| crystal | symmetry | functional | result |
|---|---|---|---|
| Sr3Cr2MoO9 | P-3m1, No. 164 | r2SCAN + SOC | Cr orbital moment for magnetization along the c axis -0.026 μB; orbital moment of Cr for a-axis magnetisation -0.025 μB |
| Rb2PbIn2O6 | C2/m, No. 12 | r²SCAN | effective mass of holes in the b direction 2.5 m0; hole effective mass along the a axis 5.0 m0; hole effective mass mh* normal to the (001) plane 26 m0 |